TiPt2 in Immm, (015) surface by DFT-r2SCAN → surface energy 2.10 J/m2
Sr2NdRuO6 in P21/c, (11-3) surface by DFT-r2SCAN → surface energy 1.11 J/m2